Calculated properties

[DFT (PBEsol)] 3R-CaSi2, under 2 GPa (remark: doubtful): intraband plasma frequency ωp (E ∥ ab) = 2.188 eV
[r2SCAN meta-GGA] BaSi2 (space group R-3m) (remark: doubtful): intraband plasma frequency ωp (E ∥ ab) = 1.909 eV
[DFT (PBEsol)] Al2CaSi2 (space group P-3m1) (remark: doubtful): intraband plasma frequency ωp (E ∥ ab) = 2.622 eV
[DFT (PBEsol)] rhombohedral Sb (space group R-3m), under 0.5 GPa: intraband plasma frequency ωp (E ∥ ab) = 2.833 eV, ωp ∥ c = 1.911 eV
[DFT (PBEsol)] YSi2 (space group R-3m) (remark: doubtful): intraband plasma frequency ωp (E ∥ ab) = 4.813 eV
[r2SCAN meta-GGA] Ga2Al2Ca (space group P-3m1), fixed CaAl2Si2 cell (remark: doubtful): intraband plasma frequency ωp (E ∥ ab) = 5.509 eV
[DFT (PBEsol)] CoTe (space group P63/mmc): intraband plasma frequency ωp (E ∥ ab) = 4.768 eV, direction-averaged ρλ = 9.796 10⁻¹⁶ Ω m², bulk resistivity × MFP, basal plane = 10.20 10⁻¹⁶ Ω m², c-axis resistivity–mean free path product = 9.085 10⁻¹⁶ Ω m²
[DFT (PBEsol)] β-AlLi (space group Fd-3m), [111] axis strained uniaxially by -3% (remark: doubtful): intraband plasma frequency ωp (E ∥ ab) = 3.500 eV